DFT results

* BeZn3SSe3 (P3m1): SCAN+rVV10 ΔEf -0.83 eV atom⁻¹
* alpha-CdSO4 (Pmn21), at 4 GPa: r2SCAN meta-GGA (remark: without LO-TO splitting) top zone-centre optical mode 1129 cm^-1
* Ba2Bi3 (Immm), +1% biaxial strain parallel to (001): r2SCAN meta-GGA largest Ba–ligand distance in the first coordination shell 3.720 Å, lattice strain Δd/d0 of the (001) planes -0.454 %
* Ca4PdPtAu2P4 (Imm2): r²SCAN+SOC ΔEf -1.11 eV atom⁻¹
* Ti3W2 (R-3m): DFT (PBEsol) ΔEf -0.02 eV atom⁻¹
* SrB2SiS6 (P1): r²SCAN+D4 direction-averaged optical dielectric constant 5.444, long-wavelength index of refraction (isotropic average) 2.333
* FrKBr2 (R-3m): r2SCAN meta-GGA direction-averaged optical dielectric constant 2.527, long-wavelength index of refraction (isotropic average) 1.590, birefringence (ne − no) 0.013
* NbV2Fe3Ir3Ni3 (P-1): r2SCAN meta-GGA (remark: doubtful) D(E) averaged from about 0.4 eV below to about 0.4 eV above EF 0.491 states/eV per atom, electron spin polarization in an energy window around EF -54.56 %, max. Γ phonon freq. (computed cell) 268.5 cm^-1, highest spin moment of any atom 2.795 μ_B, formation energy referenced to the Pmmm phases of VFeIrNi and NbFeIrNi 6.681 meV/atom
* MoIr5Al4 (P4/mmm): r2SCAN meta-GGA ΔEf -0.88 eV atom⁻¹
* ordered Mg0.5Zn1.5Pd (P6/mmm): mBEEF theoretical band gap 0.00 eV
* Ag3Tl2BiO6 (C2/m): MACE-MPA-0 (machine-learned potential) G_Hill 20.79 GPa, VRH Young's modulus 57.72 GPa, max. Γ phonon freq. (computed cell) 473.3 cm^-1, Poisson's ratio (Voigt–Reuss–Hill average) 0.389, isotropic aggregate VP 3.732 km/s, vt (polycrystal) 1.593 km/s
* beta-oxalic acid (C2H2O4), under 4 GPa: PBEsol+D3 (remark: without LO-TO splitting) top zone-centre optical mode 1958 cm^-1
* BaZnIn3 (I4mm): DFT (PBEsol) volume per atom 26.5 Å³/atom
* CaZrPt2Al (I-4m2): DFT (PBEsol) (remark: without LO-TO splitting) top zone-centre optical mode 312 cm^-1
* Ta2MoNi (P4/mmm): HSE06 hybrid DFT wavenumber of the lowest-lying optical phonon at the Brillouin zone centre (negative if imaginary) 93.10 cm^-1
* BaGa4Al3 (P4/mmm): PET-OMat-S (machine-learned potential) (remark: without LO-TO splitting) top zone-centre optical mode 304 cm^-1
* KRbLi2ZrTe4 (P2): HSE06 hybrid DFT ΔEf -1.16 eV atom⁻¹
* AuZn (P-6m2), keeping the AuAl lattice: r²SCAN+rVV10 D(E) averaged from about 0.2 eV below to about 0.2 eV above EF 0.375 states/eV per atom
* Sc2PN (P4/mmm): MS-PBEl volume per atom 15.6 Å³/atom
* CuHgInTe2S (P1): DFT (PBEsol) ΔEf -0.25 eV atom⁻¹
* K2Na2OSe (P4mm), +1.6% biaxial strain parallel to (100): r2SCAN meta-GGA wavenumber of the lowest-lying optical phonon at the Brillouin zone centre (negative if imaginary) -48.12 cm^-1, direction-averaged optical dielectric constant 3.386, long-wavelength index of refraction (isotropic average) 1.840
* ZrPtGa (P63/mmc), [11-20] axis strained uniaxially by +0.75%: r2SCAN meta-GGA wavenumber of the lowest-lying optical phonon at the Brillouin zone centre (negative if imaginary) 44.50 cm^-1
* Ba2Au4AlGaGe2 (C222): PET-OMat-S (machine-learned potential) volume per atom 23.9 Å³/atom
* Sc9Ni2Pd (Immm): HSE12s D(E) averaged from about 0.4 eV below to about 0.4 eV above EF 0.793 states/eV per atom, formation energy referenced to the Immm phases of Sc3Ni and Sc3Pd 5.416 meV/atom